Calculated properties

r²SCAN+rVV10 predicts that a neutral Hf vacancy in HfGeTe4 (Cmc21) (Hf-rich) (remark: ends as Te on Hf's site beside a vacancy of Te) has an E<sub>f</sub> of 4.30 eV. r2SCAN gives the (110) surface of MgZn3Se4 (I-42m) (ending in Zn2Se2 over MgZnSe2, from the bulk band edges) a CBM depth below vacuum of 4.06 eV.